DFT results

## Cd diffusion in bulk fcc Cu
DFT (PBEsol) results
remark: the same calculation in r2SCAN missed its lab check
ΔE_sub of Cd relative to the most stable Cd state there: 0.00 eV
relative energy of the substitutional Cd–vacancy pair on Cu sites, referenced to the most stable Cd state there: 1.01 eV

## the gas-phase ion-pair formation e⁻ + NEt3 → CH3CH2N(CH2CH2)CH2CH3⁺ (rearranged) + H⁻ + e⁻, parent molecule: triethylamine
r2SCAN-D4//ωB97X-D3(BJ) results
remark: not checked against measurements
thermochemical threshold E_th(0 K): 7.90 eV